Computed values

AsLi₂PSe₄ (space group P1, triclinic); B3PW91 (remark: doubtful: it includes the strain energy of another functional's geometry); ΔH_mix relative to LiAsSe₂ (Cc) and LiPSe₂ (Cc) -0.132 meV per atom